Cd2Hg2ZnSe5 in I-4m2, (100) surface, 4.2 Å film / DFT (PBEsol) / surface energy per unit area 0.2 J m⁻²
Zr6O3N in R3 / MS1 (remark: doubtful: it includes the strain energy of another functional's geometry) / formation energy -2.0 eV/atom